DFT (r2SCAN) gives tungsten [Im-3m] ([100] compression with full transverse and shear relaxation) a W–W distance for the most elongated neighbor pair under 0% compressive strain of 3.167 Å, a W–W distance for the most elongated neighbor pair under 0.8% compressive strain of 3.174 Å, a W–W distance for the most elongated neighbor pair under 2% compressive strain of 3.184 Å, a W–W distance for the most elongated neighbor pair under 4% compressive strain of 3.202 Å, a W–W distance for the most elongated neighbor pair under 6% compressive strain of 3.223 Å and a W–W distance for the most elongated neighbor pair under 8% compressive strain of 3.245 Å.

r²SCAN+rVV10//rev-vdW-DF2 gives H loss from H2O* to give OH* and H* on Si-terminated C49-TiSi2(021) (a axis shortest, b axis longest) (remark: the same calculation in rev-vdW-DF2 missed its lab check; the surface itself rearranges) a forward activation barrier from the adsorbed reactant of 0.15 eV and an apparent activation energy relative to the gas-phase reactant of -0.31 eV.

r²SCAN-D4//ωB97X-D3(BJ) gives the gas-phase dissociation BH2(OiPr) → BH2 + OiPr (remark: not checked against measurements) a bond dissociation energy at 0 K of 5.76 eV.

transition-state theory on RPBE with r²SCAN+rVV10's prefactor gives a single Ir adatom on Ir(111) with W in a quarter of its top layer (remark: not checked against measurements; the added element's arrangement is assumed) a site-to-site jump frequency per path along the easiest direction at 25 °C of 2.4e-05 s⁻¹, a site-to-site jump frequency per path along the easiest direction at 100 °C of 0.065 s⁻¹, a site-to-site jump frequency per path along the easiest direction at 250 °C of 530 s⁻¹ and a site-to-site jump frequency per path along the easiest direction at 400 °C of 78000 s⁻¹.

r²SCAN with HSE06 band edges gives interstitial tungsten in wurtzite gallium(III) nitride (remark: a lower state may be missing; spin-orbit coupling matters here, and is left out; less sure for a partly filled d or f shell; the host's gap may be too narrow) a (0/+2) thermodynamic transition level above the valence band edge of 2.66 eV and a (0/+2) thermodynamic transition level below the conduction band edge of 0.55 eV.

ωB97X-D3(BJ) gives gaseous Hf(NMe2)(OH)3 (name: (dimethylamido)trihydroxohafnium) a Hf partial atomic charge (Hirshfeld) of 0.83 e, a Hirshfeld charge on the NMe2 ligand of -0.16 e and a q_Hirshfeld per OH ligand of -0.22 e.

HSE06 on r²SCAN geometries predicts that amorphous Nb2O5 with one added Ru atom (ground-state site in each structural model, averaged over models) (remark: not checked against measurements; a learned potential made the glass; charge or spin leaves the guest in some cells; an electronic state is unsure) has a (+1/+2) thermodynamic transition level above the valence band edge of 3.34 eV and a (0/+1) thermodynamic transition level above the valence band edge of 3.44 eV.

HSE06 on r²SCAN+rVV10 geometries gives tetragonal (P42/nmc) ZrO2 with Sc on 12.5% of the cation sites and F on 6.25% of the anion sites (stress-free, one quasi-random Zr28Sc4O60F4 cell) (remark: not checked against measurements) a highest occupied energy level vs. that of the polar Pca2_1 polymorph, aligned on the anions of -0.15 eV and a conduction-band-minimum shift from the polar Pca21 phase's value, anion-aligned of 0.08 eV.